DFT results

copper palladium fluoride Cu2PdF8 (P2_1/c, no. 14) by r²SCAN+U -> average volume of copper atoms by Bader partitioning 9.6 Å³, average volume of palladium atoms by Bader partitioning 10.4 Å³, average volume of fluorine atoms by Bader partitioning 13.4 Å³
As2 Ba1 O8 Zr1 (P-3, no. 147) by r²SCAN shifted to the HSE06 gap -> long-wavelength limit of the optical refractive index n_∞ 1.75, ε_∞ 3.07, refractive index n (λ = 589 nm) 1.78, birefringence Δn at long wavelengths 0.033, Δn(589 nm) 0.034, Abbe value 47
Ba6PtIn2O (Fm-3m) by DFT-r2SCAN -> V/N 38.5 Å3/atom
silver copper ruthenium oxide AgCuRuO4 (Imma, no. 74) by DFT-r2SCAN -> magnetic polarization J 0.28 T, Fermi-level spin polarization -57 %